Computed values

Within r²SCAN, tetragonal MnAu$_6$Sn (No. 123) is found to have a mean Bader charge (Mn) of 1.10 e, a mean Bader charge (Au) of -0.31 e and a mean Bader charge (Sn) of 0.75 e.